Simulation summary

SrAu₁₁Ga [C2/m, no. 12] was studied in DFT-r2SCAN, where its elastic stiffness C46 equals -5.2 GPa.